DFT results

crystal & symmetry & system & theory & remark & result \\
\hline
Sr4SnS5 & R-3m & - & r2SCAN & - & energy of formation -2.05 eV/atom \\
Hf2TiSSe5 & Cm & - & SCAN+rVV10 & - & energy of formation -1.45 eV/atom \\
RuAl3 & Pmmn & - & LDA & - & density of states within about 0.2 eV of the Fermi level 0.554 states/eV per atom \\
BaCaMgAu2 & I-4m2 & - & HSE06 & doubtful: it includes the strain energy of another functional's geometry & energy of formation -0.57 eV/atom \\
As2SSe2 & R-3m & - & vdW-DF-cx & without LO-TO splitting & top optical phonon 262 cm-1 \\
Ru2ZrN & Cmmm & - & PBEsol & - & energy of formation -0.29 eV/atom \\
YCoF6 & R-3 & - & r2SCAN & - & net moment 0.50 μB/atom \\
ScTaO4 & I-4m2 & -1.5% uniaxial strain along [001] & WC & - & computed smallest direct gap 3.018 eV \\